First-principles data

With LAK, we obtain for tetragonal Zr<sub>4</sub>RhFe (I422) a computed electronic band gap of 0.0 eV.
With DFT-PBEsol, we obtain for Ni2AlSi2 (P-3m1) a computed electronic band gap of 0.0 eV.